{"formula": "NbTe₂Cl₂", "sg": "#12", "xc": "HSE06+D3(BJ)", "formation energy [eV/atom]": -0.82}
{"formula": "InGa4P5", "sg": "I-4m2", "xc": "vdW-DF-cx", "formation energy [eV/atom]": -0.34}
{"formula": "ordered Al₀.₄In₀.₂Ga₀.₄As", "sg": "#8", "xc": "PBEsol", "formation energy [eV/atom]": -0.33}
{"formula": "Ta2TiWC2", "sg": "P3m1", "xc": "rSCAN", "formation energy [eV/atom]": -0.61}
{"formula": "NaRbS", "sg": "#131", "xc": "HSE06", "formation energy [eV/atom]": -0.98}
{"formula": "CaYS₂", "sg": "#123", "xc": "PBEsol", "formation energy [eV/atom]": -2.16}
{"formula": "PdNiGe₂", "sg": "#26", "xc": "PET-OMat-S (machine-learned potential)", "formation energy [eV/atom]": -0.36}
{"formula": "Lu₃S₂", "sg": "#166", "xc": "rev-vdW-DF2", "formation energy [eV/atom]": -1.68}
{"formula": "HfV₅Sn₂", "sg": "#115", "xc": "r2SCAN", "formation energy [eV/atom]": -0.05}
{"formula": "CuGeP₂", "sg": "#122", "xc": "r2SCAN", "formation energy [eV/atom]": -0.08}
{"formula": "AuBiIn", "sg": "#216", "xc": "HSE06", "formation energy [eV/atom]": -0.07}
{"formula": "PbP₂Te₄", "sg": "#166", "xc": "MS-B86bl", "remark": "doubtful: it includes the strain energy of another functional's geometry", "formation energy [eV/atom]": 0.11}